Calculated properties

| Formula | Case | Functional | Remark | Thermochemical threshold E_th(0 K) [eV] |
|---|---|---|---|---|
| gas-phase dissociative ionization e⁻ + triaz → (CH3)2CHNN⁺ (as loosely held pieces) + NiPr + 2 e⁻ | parent molecule: the neutral radical of the 1,3-diisopropyltriazenido ligand | B2GP-PLYP-D3(BJ)//ωB97X-D3(BJ) | not checked against measurements | 7.84 |